Computed values

zirconium monosulfide (space group P4/nmm), at 600 K | r2SCAN (remark: metallic, and in good metals electrons carry most of the heat; the lattice part leaves out scattering by electrons, so may be too high) | lattice thermal conductivity (a): 3.2 W/(m K) | lattice thermal conductivity (b): 3.2 W/(m K) | lattice thermal conductivity (c): 0.83 W/(m K)
Cu3Ti-type SnCu₃ | r2SCAN | vibrational free energy (50 K): 24 meV/atom | vibrational free energy (100 K): 19 meV/atom | vibrational free energy (200 K): -4 meV/atom | vibrational free energy (298 K): -38 meV/atom | vibrational free energy (600 K): -188 meV/atom | vibrational free energy (1000 K): -446 meV/atom